| Compound | System | Theory | Length of the newly formed Si-F bond in the product [angstrom] |
|---|---|---|---|
| α-cristobalite SiO2(101) with 2.4 OSiMe3 and 2.4 OH per nm² | etch step (*O)Si(CH3)3 + HF(g) + NH3(g) → (*O)SiF(CH3)2 + CH4(g) + NH3(g) (HF replacing CH3, with NH3 as the proton's relay), 1.63 nm² cell | r2SCAN+rVV10 | 1.60 |